Task: estimate the DFT-r2SCAN result for AuIn2 (Fm-3m) ((110) plane strained biaxially by +0.5%) (remark: without LO-TO splitting).
Answer: maximum zone-center phonon frequency (no LO-TO splitting) 118 cm⁻¹

Q: What does TPSSh give for LuScO2S (P4mm) (at the lattice parameters of LaScO2S)?
A: The theoretical Eg (direct) is 3.942 eV.

Task: estimate the DFT-PBEsol result for Mg2LaSc3Zr2O2 (Fmmm) (remark: doubtful: the cell and its end members may not have kept one structure).
Answer: mixing enthalpy with respect to P4/mmm MgSc2ZrO and P4/mmm MgLa2ZrO 27.92 meV/atom

Task: estimate the PET-MAD-S 1.6 (machine-learned potential) result for Ta2NbWO6 (R3).
Answer: C44 132.7 GPa, largest normal-mode wavenumber at the simulation cell's Brillouin-zone center 583.1 cm⁻¹, ν (Hill average) 0.317, speed of sound (longitudinal, polycrystalline) 5.863 km s⁻¹, speed of sound (shear waves, polycrystal) 3.035 km s⁻¹ and elastic-constant Debye temperature TD 450.2 K

Q: What does DFT-HSE06 give for SrCa2LaIr (P4/mmm)?
A: The density of states N(E) averaged over approximately EF ± 0.2 eV is 0.624 states/eV per atom.

Q: What does DFT-r2SCAN give for Au3Cu2In (P-6m2)?
A: The density is 13.95 g/cm3, the ⟨dNN⟩ is 2.717 Å, the a-axis lattice constant is 2.948 Å, the lattice parameter c is 13.17 Å and the average nearest-neighbor distance at the 12-coordinate Au site is 2.899 Å.

Q: What does DFT-HSE06 give for V2W2CN (I-4m2) (remark: doubtful: it includes the strain energy of another functional's geometry)?
A: The formation energy from the elements is -0.40 eV atom⁻¹.

Q: What does SG4 give for LaSc3O6 (R3)?
A: The theoretical Eg (direct) is 4.302 eV.

Q: What does DFT-PBEsol give for SrMgAl3 (I-4m2)?
A: The (ρλ)_ab is 17.99 10⁻¹⁶ Ω m², the (ρλ)_c is 43.38 10⁻¹⁶ Ω m², the ν (Hill average) is 0.197, the speed of sound (longitudinal, polycrystalline) is 6.079 km s⁻¹, the speed of sound (shear waves, polycrystal) is 3.734 km s⁻¹ and the elastic-constant Debye temperature TD is 431.0 K.

Q: What does vdW-DF-cx give for CdHg2ZnS4 (P3m1) (remark: doubtful: the gap is so narrow that the bands may be crossed or inverted)?
A: The theoretical Eg (direct) is 0.081 eV.

Task: estimate the DFT-PBEsol result for Hg2Zn3S2Te3 (R3m).
Answer: C44 17.31 GPa, ν (Hill average) 0.337, speed of sound (longitudinal, polycrystalline) 3.467 km s⁻¹, speed of sound (shear waves, polycrystal) 1.720 km s⁻¹ and elastic-constant Debye temperature TD 192.2 K

Q: What does vdW-DF3-opt1 give for HfIr (P4/mmm)?
A: The density of states N(E) averaged over approximately EF ± 0.2 eV is 0.788 states/eV per atom and the average Fermi velocity is 5.018 10⁵ m/s.

Q: What does DFT-r2SCAN give for MnCo7 (Fm-3m) (remark: without LO-TO splitting)?
A: The maximum zone-center phonon frequency (no LO-TO splitting) is 328 cm⁻¹.

Q: What does DFT-HSE06 give for ScSb2Se4Br (C2/m)?
A: The theoretical E_gap is 1.68 eV.

Task: estimate the HISS result for Pd4InGaAl4 (C2/m) (-1% uniaxial strain along [001]).
Answer: density of states N(E) averaged over approximately EF ± 0.2 eV 0.203 states/eV per atom, strain energy 0.837 meV/atom and uniaxial normal stress (compression negative) -1.597 GPa

Task: estimate the PET-OMat-S+D3(BJ) (machine-learned potential) result for ScBi3Se6 (R3m) (remark: without LO-TO splitting).
Answer: maximum zone-center phonon frequency (no LO-TO splitting) 249 cm⁻¹